Crystal  Case  Functional  Remark  Result
isolated Ag atom on a MoS2 monolayer under 1.5% in-plane biaxial tensile strain  -  transition-state theory on rev-vdW-DF2 with r²SCAN+rVV10's prefactor  the same calculation in r2SCAN+rVV10 missed its lab check on barriers; only a scale, as the barrier is under 3 kT  single-path hopping rate in the most favourable direction at 25 °C 9e+10 s⁻¹; single-path hopping rate in the most favourable direction at 100 °C 1.4e+11 s⁻¹; single-path hopping rate in the most favourable direction at 250 °C 2.4e+11 s⁻¹; single-path hopping rate in the most favourable direction at 400 °C 3.2e+11 s⁻¹
HF-loaded (8.1 per nm²) GaN(10-10) with one F bound to each top Ga and one H bound to each top N  lateral cell area of 0.99 nm²  r²SCAN+rVV10  a rebuilt layer, which a real surface needn't reach; from a provisional projection  mean ICOHP per F-Ga bond, added F with 1 Ga neighbors -6.43 eV; ICOBI-derived mean bond order of F–Ga bonds formed by added F having 1 Ga in the first coordination shell 0.60